Relaxed structures from a DFT study of Ni (Fm-3m); in tension along [211]

They can include metastable forms, forms that only their symmetry keeps from distorting, and reference structures, such as a clean host or a free molecule. Many lattices were held, and may come from another functional.

The crystal (Ni, net moment 0.6 μB), relaxed in PBEsol with its tensile strain held at 1% and its other strains free:
{"group": "C2/m", "cell": {"a": 4.248, "b": 2.441, "c": 2.449, "beta": 124.65}, "sites": [["Ni", "2a", 0, 0, 0]]}

The crystal (Ni, net moment 0.6 μB), relaxed in PBEsol with its tensile strain held at 2.5% and its other strains free:
{"group": "C2/m", "cell": {"a": 4.253, "b": 2.43, "c": 2.447, "beta": 123.73}, "sites": [["Ni", "2a", 0, 0, 0]]}

The crystal (Ni, net moment 0.6 μB), relaxed in PBEsol with its tensile strain held at 5% and its other strains free:
{"group": "C2/m", "cell": {"a": 4.259, "b": 2.415, "c": 2.444, "beta": 122.18}, "sites": [["Ni", "2a", 0, 0, 0]]}

The crystal (Ni, net moment 0.6 μB), relaxed in PBEsol with its tensile strain held at 7.5% and its other strains free:
{"group": "C2/m", "cell": {"a": 4.259, "b": 2.403, "c": 2.442, "beta": 120.6}, "sites": [["Ni", "2a", 0, 0, 0]]}

The crystal (Ni, net moment 0.6 μB), relaxed in PBEsol with its tensile strain held at 10% and its other strains free:
{"group": "C2/m", "cell": {"a": 4.263, "b": 2.393, "c": 2.438, "beta": 119.0}, "sites": [["Ni", "2a", 0, 0, 0]]}

The crystal (Ni, net moment 0.6 μB), relaxed in PBEsol with its tensile strain held at 12.5% and its other strains free:
{"group": "C2/m", "cell": {"a": 4.264, "b": 2.384, "c": 2.437, "beta": 117.41}, "sites": [["Ni", "2a", 0, 0, 0]]}

The crystal (Ni, net moment 0.6 μB), relaxed in PBEsol with its tensile strain held at 15% and its other strains free:
{"group": "C2/m", "cell": {"a": 4.266, "b": 2.377, "c": 2.432, "beta": 115.76}, "sites": [["Ni", "2a", 0, 0, 0]]}

The crystal (Ni, net moment 0.6 μB), relaxed in PBEsol with its tensile strain held at 17.5% and its other strains free:
{"group": "C2/m", "cell": {"a": 4.266, "b": 2.37, "c": 2.427, "beta": 114.07}, "sites": [["Ni", "2a", 0, 0, 0]]}

The crystal (Ni, net moment 0.6 μB), relaxed in PBEsol with its tensile strain held at 22.5% and its other strains free:
{"group": "C2/m", "cell": {"a": 4.26, "b": 2.358, "c": 2.415, "beta": 110.56}, "sites": [["Ni", "2a", 0, 0, 0]]}

The crystal (Ni, net moment 0.6 μB), relaxed in PBEsol with its tensile strain held at 20% and its other strains free:
{"group": "C2/m", "cell": {"a": 4.263, "b": 2.364, "c": 2.422, "beta": 112.34}, "sites": [["Ni", "2a", 0, 0, 0]]}

The crystal (Ni, net moment 0.7 μB), relaxed in r2SCAN with its tensile strain held at 1% and its other strains free:
{"group": "C2/m", "cell": {"a": 4.261, "b": 2.449, "c": 2.457, "beta": 124.66}, "sites": [["Ni", "2a", 0, 0, 0]]}

The crystal (Ni, net moment 0.8 μB), relaxed in r2SCAN with its tensile strain held at 2.5% and its other strains free:
{"group": "C2/m", "cell": {"a": 4.266, "b": 2.438, "c": 2.456, "beta": 123.75}, "sites": [["Ni", "2a", 0, 0, 0]]}

The crystal (Ni, net moment 0.8 μB), relaxed in r2SCAN with its tensile strain held at 5% and its other strains free:
{"group": "C2/m", "cell": {"a": 4.269, "b": 2.424, "c": 2.454, "beta": 122.21}, "sites": [["Ni", "2a", 0, 0, 0]]}

The crystal (Ni, net moment 0.8 μB), relaxed in r2SCAN with its tensile strain held at 7.5% and its other strains free:
{"group": "C2/m", "cell": {"a": 4.273, "b": 2.412, "c": 2.453, "beta": 120.67}, "sites": [["Ni", "2a", 0, 0, 0]]}

The crystal (Ni, net moment 0.7 μB), relaxed in r2SCAN with its tensile strain held at 10% and its other strains free:
{"group": "C2/m", "cell": {"a": 4.271, "b": 2.404, "c": 2.452, "beta": 119.09}, "sites": [["Ni", "2a", 0, 0, 0]]}

The crystal (Ni, net moment 0.7 μB), relaxed in r2SCAN with its tensile strain held at 12.5% and its other strains free:
{"group": "C2/m", "cell": {"a": 4.275, "b": 2.395, "c": 2.451, "beta": 117.52}, "sites": [["Ni", "2a", 0, 0, 0]]}

The crystal (Ni, net moment 0.7 μB), relaxed in r2SCAN with its tensile strain held at 15% and its other strains free:
{"group": "C2/m", "cell": {"a": 4.271, "b": 2.39, "c": 2.45, "beta": 115.89}, "sites": [["Ni", "2a", 0, 0, 0]]}

The crystal (Ni, net moment 0.7 μB), relaxed in r2SCAN with its tensile strain held at 17.5% and its other strains free:
{"group": "C2/m", "cell": {"a": 4.271, "b": 2.383, "c": 2.449, "beta": 114.29}, "sites": [["Ni", "2a", 0, 0, 0]]}

The crystal (Ni, net moment 0.7 μB), relaxed in r2SCAN with its tensile strain held at 25% and its other strains free:
{"group": "C2/m", "cell": {"a": 4.25, "b": 2.373, "c": 2.446, "beta": 109.2}, "sites": [["Ni", "2a", 0, 0, 0]]}

The crystal (Ni, net moment 0.7 μB), relaxed in r2SCAN with its tensile strain held at 22.5% and its other strains free:
{"group": "C2/m", "cell": {"a": 4.259, "b": 2.375, "c": 2.447, "beta": 110.94}, "sites": [["Ni", "2a", 0, 0, 0]]}

The crystal (Ni, net moment 0.7 μB), relaxed in r2SCAN with its tensile strain held at 20% and its other strains free:
{"group": "C2/m", "cell": {"a": 4.266, "b": 2.379, "c": 2.449, "beta": 112.65}, "sites": [["Ni", "2a", 0, 0, 0]]}

The crystal (Ni, net moment 0.7 μB), relaxed in RPBE with its tensile strain held at 1% and its other strains free:
{"group": "C2/m", "cell": {"a": 4.357, "b": 2.504, "c": 2.512, "beta": 124.66}, "sites": [["Ni", "2a", 0, 0, 0]]}

The crystal (Ni, net moment 0.7 μB), relaxed in RPBE with its tensile strain held at 2.5% and its other strains free:
{"group": "C2/m", "cell": {"a": 4.362, "b": 2.493, "c": 2.511, "beta": 123.76}, "sites": [["Ni", "2a", 0, 0, 0]]}

The crystal (Ni, net moment 0.7 μB), relaxed in RPBE with its tensile strain held at 5% and its other strains free:
{"group": "C2/m", "cell": {"a": 4.367, "b": 2.477, "c": 2.508, "beta": 122.21}, "sites": [["Ni", "2a", 0, 0, 0]]}

The crystal (Ni, net moment 0.7 μB), relaxed in RPBE with its tensile strain held at 7.5% and its other strains free:
{"group": "C2/m", "cell": {"a": 4.369, "b": 2.466, "c": 2.505, "beta": 120.63}, "sites": [["Ni", "2a", 0, 0, 0]]}

The crystal (Ni, net moment 0.7 μB), relaxed in RPBE with its tensile strain held at 10% and its other strains free:
{"group": "C2/m", "cell": {"a": 4.37, "b": 2.458, "c": 2.504, "beta": 119.06}, "sites": [["Ni", "2a", 0, 0, 0]]}

The crystal (Ni, net moment 0.7 μB), relaxed in RPBE with its tensile strain held at 12.5% and its other strains free:
{"group": "C2/m", "cell": {"a": 4.37, "b": 2.449, "c": 2.503, "beta": 117.48}, "sites": [["Ni", "2a", 0, 0, 0]]}

The crystal (Ni, net moment 0.7 μB), relaxed in RPBE with its tensile strain held at 15% and its other strains free:
{"group": "C2/m", "cell": {"a": 4.371, "b": 2.442, "c": 2.501, "beta": 115.87}, "sites": [["Ni", "2a", 0, 0, 0]]}

The crystal (Ni, net moment 0.7 μB), relaxed in RPBE with its tensile strain held at 17.5% and its other strains free:
{"group": "C2/m", "cell": {"a": 4.37, "b": 2.436, "c": 2.498, "beta": 114.2}, "sites": [["Ni", "2a", 0, 0, 0]]}

The crystal (Ni, net moment 0.7 μB), relaxed in RPBE with its tensile strain held at 22.5% and its other strains free:
{"group": "C2/m", "cell": {"a": 4.365, "b": 2.425, "c": 2.488, "beta": 110.74}, "sites": [["Ni", "2a", 0, 0, 0]]}

The crystal (Ni, net moment 0.7 μB), relaxed in RPBE with its tensile strain held at 20% and its other strains free:
{"group": "C2/m", "cell": {"a": 4.367, "b": 2.43, "c": 2.493, "beta": 112.49}, "sites": [["Ni", "2a", 0, 0, 0]]}
